hexagonal Hf9Mo4Si (space group P6_3/mmc, no. 194)
functional: r²SCAN
incompressibility: 145 GPa